Calculated properties

r2SCAN run on Pt7Au [Fm-3m], Li interstitial (Li(i)) (remark: sensitive to the k-mesh) finished: binding energy of one added Li atom = -1.37 eV, voltage for one added Li atom = -1.37 V
r2SCAN run on B20 CoSi [P213], Li interstitial (Li(i)) finished: binding energy of one added Li atom = -4.12 eV, voltage for one added Li atom = -4.12 V, volume that one added Li atom takes up = 11.1 Å³, change of the cell's net moment with one Li atom added = 0.00 μB